DFT results

When a (100)-oriented surface of Ga₄NPAs₂ (#121) (5.3 Å film) is calculated with AM05, the electron affinity is 4.4 eV.

When Ti_Zr in GaCu₂Zr (#194) (1 in 8) is calculated with HSE06, the density of states within about 0.4 eV of the Fermi level is 0.319 states/eV per atom.